Calculated properties

1. RbCrI3 (rubidium chromium iodide) [P-1, triclinic], V_Rb (q = 0), supercell size: 30 atoms: LDA calculated widest gap near the Fermi level 0.584 eV, calculated gap between filled and empty levels 0.000 eV
2. In5Al3N8 [Pm]: HSE06 calculated widest gap near the Fermi level 1.925 eV, calculated gap between filled and empty levels 1.925 eV
3. SnPt2Se6 (tin platinum selenide), 2D form: PBEsol calculated widest gap near the Fermi level 1.597 eV, calculated gap between filled and empty levels 1.597 eV
4. KInCl3 (potassium indium chloride) [R-3, rhombohedral], Ga_In (site 2 of 2), on 1 of 8 sublattice sites: r2SCAN calculated widest gap near the Fermi level 2.454 eV, calculated gap between filled and empty levels 2.454 eV
5. caesium peroxide [Cmce, orthorhombic]: LDA calculated widest gap near the Fermi level 1.649 eV, calculated gap between filled and empty levels 1.649 eV
6. ScCu4Ga3O8 (scandium copper gallium oxide) [P2/m, monoclinic]: HSEsol calculated widest gap near the Fermi level 2.519 eV, calculated gap between filled and empty levels 2.519 eV
7. In2GaP3 (indium gallium phosphide) [P2_1, monoclinic]: rev-vdW-DF2 calculated widest gap near the Fermi level 0.707 eV, calculated gap between filled and empty levels 0.707 eV
8. RbSb (rubidium antimonide) [P2_1/c, monoclinic], Si_Sb (8-fold site), on 1 of 16 sublattice sites: RS-DDH calculated widest gap near the Fermi level 1.039 eV, calculated gap between filled and empty levels 1.039 eV, net spin moment of the cell 1 μB, largest spin moment on one atom 0.285 μB [measured: undoped RbSb (phase not stated): band gap = 0.88 eV]
9. CuIn3P2S2 [P-4m2, tetragonal], Ga_In (next to 2 P and 2 S), on 1 of 12 sublattice sites: HSE06 calculated widest gap near the Fermi level 1.099 eV, calculated gap between filled and empty levels 1.099 eV
10. In5Ga3P8 [Cm], neutral O interstitial, 32-atom cell: vdW-DF-cx calculated widest gap near the Fermi level 0.901 eV, calculated gap between filled and empty levels 0.901 eV
11. MgV2P2O10 [C2/m]: r2SCAN0 (remark: doubtful) calculated widest gap near the Fermi level 4.835 eV
12. wadsleyite (Mg2SiO4) [Imma], As substituting for Si, 1 in 4: sX-LDA (remark: doubtful) calculated widest gap near the Fermi level 2.119 eV [measured: undoped Mg2SiO4 (forsterite, Pnma): band gap = 8.7 eV (300 K, normal-incidence specular reflectance)]